{"compound": "HfZrO4", "space_group": "Pc", "system": "Si on Hf's site, net spin 0 μB at charge 0 and 1 μB at charge -1, in a metastable form at charge 0", "method": "HISS", "remark": "one vibration describes it poorly; the host also self-traps holes; such values missed their lab check", "0 K emission peak width (FWHM) for capture of a VBM hole by the -1 charge state [eV]": 0.46}
{"compound": "Si/Ti-terminated (131) surface of C54-type TiSi₂ containing one Sc-on-Ti point defect 2.8 Å deep", "system": "axes a < b < c", "method": "RPBE on rescaled rev-vdW-DF2 geometries", "remark": "the same calculation in rev-vdW-DF2 missed its lab check on pure metals", "formation energy of substitutional Sc on the Ti site (referenced to the elemental solids) [eV]": 0.75, "segregation energy relative to the equivalent site 4.6 Å below the surface (negative if this site is favored) [eV]": 0.00}
{"compound": "clean (110) surface of tungsten", "system": "band of the bend of CH bonded to two C and two W (mixed with the C-C stretch of CH bonded to two C and W; one mode per cell) at the reacting site after the step aniline → NHPh* + H* (aniline dissociates at a bond to H), 1.1 nm² cell", "method": "rev-vdW-DF2", "remark": "such values missed their lab check in r2SCAN+rVV10; the product may have lower forms", "harmonic frequency [cm⁻¹]": 825}
{"compound": "baddeleyite-type HfO₂", "system": "complex formed by a N interstitial defect and Ti on the Hf site, charge 0, spin 1/2, about C1 symmetry", "method": "HSE06", "remark": "this charge is never the stable one", "spin population summed over all Hf atoms [electrons]": 0.02, "spin population summed over all N atoms [electrons]": 0.56, "spin population summed over all O atoms [electrons]": 0.46, "spin population summed over all Ti atoms [electrons]": -0.04}
{"compound": "aqueous-phase Si–Br bond breaking by F⁻ attack on a Si(SiH₃)₃–Br cluster representing silicon after halogen etching", "system": "4 further explicit waters, etchant at 1 mol/L, associative path", "method": "r2SCAN-D4/SMD//B3LYP-D4", "remark": "this method missed its lab check; rough, as its top isn't a saddle", "activation free energy at 25 °C (largest rise from the reactants or any earlier minimum) [kJ mol⁻¹]": 25.7, "per-bond log10 TST rate (rate in s⁻¹) for 1 M etchant at T = 25 °C": 8.3}
{"compound": "OH-terminated α-cristobalite SiO₂(101) with 4.9 single Si-OH groups per nm²", "system": "band of the bend of OH bonded to Si (mixed with the Si-O stretch of OH bonded to Si; motion of the slab's own bonds; the lower in wavenumber of 2 such; one mode per cell) at the reacting site before the step O-MoCl4* + BEt3 → O-MoEtCl3* + BEt2Cl (earlier: MoCl5 binds at O-H and loses Cl as HCl), 1.6 nm² cell", "method": "PBEsol", "remark": "such values missed their lab check in r2SCAN+rVV10", "harmonic frequency [cm⁻¹]": 887}
{"compound": "a Si vacancy near the interface of SiO2 on 4H-SiC(1-100)", "system": "1.1 Å into the 4H-SiC from interface 2, at a site bonded to 3 C + 1 O", "method": "r²SCAN", "remark": "one site in one model; one charge is only metastable; includes a wider rearrangement of the stack; its rebonding leaves an atom further out short of a bond; not converged with the cell's size; the same calculation in HSE06 missed its lab check", "E(-3/-4) − EV in terms of the 4H-SiC valence band edge [eV]": 3.50}
{"compound": "intermediate state in Si-O bond cleavage by HF(aq) in SiO₂ modeled as the cluster SiF₃-OSiH₃", "system": "no further explicit waters, etchant at 1 mol/L, associative path; at this point: adduct", "method": "ωB97M-V/SMD//B3LYP-D4", "Wiberg bond index (WBI) for the Si-O bond to the departing group": 0.37, "charge of the central Si in Knizia's intrinsic atomic orbital scheme [e]": 2.11, "charge of the departing O atom in the intrinsic atomic orbital basis [e]": -0.81}